Computed values

compound	space group	method	result
intermetallic BaZn₁₁Al	C2/m, No. 12	r2SCAN meta-GGA	heat of formation -0.11 eV/atom
intermetallic La₂Rh₃Al₅	Ibam, No. 72	r2SCAN meta-GGA	imaginary part of the dielectric constant due to interband transitions at 0.5 eV 60; imaginary part of the dielectric constant due to interband transitions at 0.75 eV 44; imaginary part of the dielectric constant due to interband transitions at 1 eV 37; imaginary part of the dielectric constant due to interband transitions at 1.25 eV 28; imaginary part of the dielectric constant due to interband transitions at 1.5 eV 23; imaginary part of the dielectric constant due to interband transitions at 2 eV 15
rubidium neodymium uranium sulfide (Rb₂Nd₂US₆)	C2/m, No. 12	r2SCAN+rVV10 shifted to the HSE06 gap	RI (λ = 589 nm, ⊥ ab plane) 2.00; index of refraction at 12° to the a-axis for a wavelength of 589 nm 2.18; refractive index at 589 nm in a direction 12° from the b axis 2.18
strontium cadmium manganese chloride (SrCdMn₂Cl₈)	P2/m, No. 10	r2SCAN+U+rVV10	m_e* 0.56 mₑ
TlAg2CeBr6	R3	r2SCAN+U	energy above the ground-state hull 43 meV atom⁻¹; crystal density 5.29 g cm⁻³
Sr2PO3N	Pnma	r2SCAN meta-GGA	mean Bader charge on strontium atoms 1.62 e; mean Bader charge on phosphorus atoms 3.73 e; mean Bader charge on oxygen atoms -1.60 e; mean Bader charge on nitrogen atoms -2.16 e
Y12Ni6Bi	Im-3	r2SCAN meta-GGA	plasma frequency 1.61 eV; root-mean-square Fermi velocity 1.74 ×10⁵ m/s; ρ_0 × λ 37.9 ×10⁻¹⁶ Ω m²; charge-current spin polarization P_j 21 %
intermetallic Au₄InSn₃	P2/c, No. 13	r2SCAN meta-GGA	density of states at the Fermi level 0.41 per eV per atom
intermetallic La₄RuPt₂	Pbam, No. 55	r2SCAN meta-GGA	unscreened Drude plasma frequency ħω_p 2.45 eV; unscreened plasma energy (minimum over polarisation directions) 2.40 eV; energy of the lowest-lying plasmon 11.01 eV; solar absorptance of an opaque sample 47 %; daylight transmittance of a 10 nm film 29 %; bandwidth of hyperbolic dispersion 0.00 eV
Cu15Zn4Ge	P4/mmm	r2SCAN meta-GGA	copper 3d density of states at the Fermi energy per eV per copper atom 0.10; zinc 3d density of states at the Fermi energy per eV per zinc atom 0.007; germanium 4s density of states at the Fermi energy per eV per germanium atom 0.079; germanium 4p density of states at the Fermi energy per eV per germanium atom 0.54
magnesium cobalt oxide (MgCoO₃)	Pnma, No. 62	r2SCAN+U	energy above the ground-state hull 170 meV atom⁻¹; crystal density 4.96 g cm⁻³
manganese iron tin carbide (MnFe₂SnC)	C2/m, No. 12	r2SCAN meta-GGA	calculated E_g^SOC 0.00 eV